Calculated properties

PtIrTi (P6$_{3}$/mmc) by r2SCAN+rVV10 (remark: doubtful: it includes the strain energy of another functional's geometry) -> enthalpy of formation -0.84 eV/atom
In$_{2}$Ga$_{3}$AsBi$_{4}$ (R3m) by DFT (LDA) -> enthalpy of formation 0.02 eV/atom
Sn$_{4}$Mg$_{2}$S$_{5}$Se (Pmm2) by DFT-HSE06 -> enthalpy of formation -0.70 eV/atom
YRuSi (P-6m2) by vdW-DF2 -> enthalpy of formation -0.60 eV/atom
MgCaSrAsP (Cmc2$_{1}$) by DFT-r2SCAN -> enthalpy of formation -1.29 eV/atom
Al$_{2}$Cs$_{2}$P$_{2}$S (C2/m) by DFT-r2SCAN -> enthalpy of formation -0.98 eV/atom
Sn$_{2}$YMg (I4/mmm) by MS-PBEl (remark: doubtful: it includes the strain energy of another functional's geometry) -> enthalpy of formation -0.50 eV/atom
ScCsTe$_{2}$ (R-3m) by SevenNet-l3i5 (machine-learned potential) -> enthalpy of formation -1.26 eV/atom
AlGaInAs$_{3}$ (C222$_{1}$) by r2SCAN+D4 (remark: doubtful: it includes the strain energy of another functional's geometry) -> enthalpy of formation -0.47 eV/atom
YRhInAl4 (P4/mmm) by DFT-HSE06 (remark: doubtful: it includes the strain energy of another functional's geometry) -> enthalpy of formation -0.72 eV/atom
SrRa$_{2}$Br$_{6}$ (P-62m) by DFT-PBEsol -> enthalpy of formation -2.33 eV/atom
ZnPb$_{2}$O$_{2}$Br$_{2}$ (C2/m) by MACE-MPA-0 (machine-learned potential) (remark: doubtful: it includes the strain energy of another functional's geometry) -> enthalpy of formation -1.27 eV/atom